DFT results

TaMoS2Se2 (Pmc21, #26), atomically thin sheet, 1-layer-thick film by rVV10 => heat of formation -0.76 eV/atom
Ca2RuIrO6 (C2/m, #12) by DFT (LDA) (remark: doubtful: it includes the strain energy of another functional's geometry) => heat of formation -2.12 eV/atom
LaYNb2O8 (I-4) by DFT (LDA) (remark: doubtful: it includes the strain energy of another functional's geometry) => heat of formation -3.53 eV/atom
NdAuSb2 (P4/nmm, #129) by DFT-r2SCAN => heat of formation -0.71 eV/atom
BiSeCl (Pnma) by r2SCAN+D3(BJ) => heat of formation -0.79 eV/atom
BaMo3Se3 (P63/m, #176) by PET-MAD-S 1.6 (machine-learned potential) => heat of formation -1.01 eV/atom
YScTi2V2Ir4 (C222, #21) by MACE-MPA-0 (machine-learned potential) (remark: doubtful: it relaxed to a cell whose proportions differ from the given one's by over 8%) => heat of formation -0.64 eV/atom
Sr3SiCl2 (Immm, #71) by TM (remark: doubtful: it includes the strain energy of another functional's geometry) => heat of formation -1.49 eV/atom
Ti2F3I3 (Amm2, #38) by DFT (LDA) (remark: doubtful: it includes the strain energy of another functional's geometry) => heat of formation -2.20 eV/atom
YRh4Ga2Al (R-3m, #166) by DFT-PBEsol => heat of formation -0.84 eV/atom
Ta3Zn2N (P4132, #213) by GAM (remark: doubtful: it includes the strain energy of another functional's geometry) => heat of formation -0.27 eV/atom
Li4SnO4 (Cmcm, #63) by DFT-PBEsol => heat of formation -1.93 eV/atom
Sc5Ag4Zn (P4/mmm, #123) by DFT-HSE06 (remark: doubtful: it includes the strain energy of another functional's geometry) => heat of formation -0.31 eV/atom
In2SiS2Se (P-1, #2), atomically thin sheet, 1-layer-thick film by r2SCAN-L (remark: doubtful: it includes the strain energy of another functional's geometry) => heat of formation -0.51 eV/atom
ordered Hf0.5Ti0.5Br3 (P-31m, #162) by MS-PBEl (remark: doubtful: it includes the strain energy of another functional's geometry) => heat of formation -1.33 eV/atom
Ti3ZrO8 (I-42m) by MACE-MPA-0 (machine-learned potential) => heat of formation -3.17 eV/atom
RhPd2Cu5 (I4/mmm, #139) by PET-MAD-S 1.6 (machine-learned potential) => heat of formation -0.03 eV/atom
TiMo2NbTe8 (Pmm2) by DFT-HSE06 (remark: doubtful: it includes the strain energy of another functional's geometry) => heat of formation -0.44 eV/atom
Sc8Ir2Cu3AuIn2 (Pm, #6) by DFT-PBEsol => heat of formation -0.59 eV/atom
CaZn2Al2 (P4/nmm, #129) by DFT-r2SCAN => heat of formation -0.30 eV/atom
ZrSnPtSe3Te3 (Cm, #8) by r2SCAN+D3(BJ) => heat of formation -0.60 eV/atom
CoCuInSb (Pmn21, #31) by DFT-r2SCAN => heat of formation 0.13 eV/atom
RbSc5Te4Se4 (Cm, #8) by DFT-r2SCAN => heat of formation -1.71 eV/atom
MgPt2Si2 (C2/m) by DFT (LDA) (remark: doubtful: it includes the strain energy of another functional's geometry) => heat of formation -0.73 eV/atom
Sr2Ag2Ga (C2/c, #15) by DFT-r2SCAN => heat of formation -0.33 eV/atom
Lu2SnCl2 (P-3m1, #164) by optB88-vdW => heat of formation -1.58 eV/atom
orthorhombic InS (Pnnm, #58) by PET-MAD-S 1.6+D3(BJ) (machine-learned potential) => heat of formation -0.77 eV/atom [lab value: formation enthalpy = -33 kcal/mol (298 K)]
MgAg2GeTe4 (I-42m, #121) by DFT-PBEsol => heat of formation -0.21 eV/atom
ordered SnPtS0.5Se3.5 (Cm, #8) by DFT-HSE06 (remark: doubtful: it includes the strain energy of another functional's geometry) => heat of formation -0.45 eV/atom
NaLiMnI4 (I-4, #82) by DFT-r2SCAN => heat of formation -1.28 eV/atom
ZrRhAu (I4mm, #107) by PET-OMAD-S (machine-learned potential) => heat of formation -0.67 eV/atom
Y3Sb2Se (P-3m1, #164) by PET-OMAD-S (machine-learned potential) => heat of formation -1.44 eV/atom